Calculated properties

With PBEsol, we obtain for B2 RhZn (on the lattice of RhAl) (remark: without LO-TO splitting) a highest-frequency Γ mode without LO–TO splitting of 235 cm⁻¹.

With PBEsol, we obtain for CdBe₄S₂Se₃ in Imm2 (+1.5% uniaxial strain along [010]) (remark: without LO-TO splitting) a highest-frequency Γ mode without LO–TO splitting of 590 cm⁻¹.